DFT results

Calculations on a (110) slab of tetragonal IrCo$_{2}$Ni$_{2}$Al$_{5}$ [P4mm] (thickness t = 4.1 Å) with DFT (PBEsol) (remark: doubtful) yield a D(E) averaged from about 0.2 eV below to about 0.2 eV above E$_{F}$ of 0.813 states/eV per atom.
With hybrid DFT (HSE06), we obtain for Re substituting for Ge in chalcopyrite ZnGeP2 [I-42d] (1 in 8) an energy of substitution of 1.73 eV.